{"compound": "atomic Si adsorbed on Si-terminated Mo3Si(110) precovered with 8.9 Si per nm²", "system": "1.35 nm² cell", "method": "rev-vdW-DF2", "shortest bond from adsorbate Si to surface Si [Å]": 2.34, "shortest bond from adsorbate Si to surface Mo [Å]": 3.12}
{"compound": "SiBr adsorbed on the (010) surface of ScSi with mixed Sc/Si termination (lattice parameters c < a < b)", "method": "rev-vdW-DF2", "remark": "an adsorbate has partly split; some starts fell apart, so it may be short-lived", "shortest bond from adsorbate Si to surface Si [Å]": 2.32, "shortest bond from adsorbate Si to surface Sc [Å]": 2.72, "shortest bond from adsorbate Br to surface Sc [Å]": 2.82, "Si-Br bond length within the adsorbate [Å]": 2.90}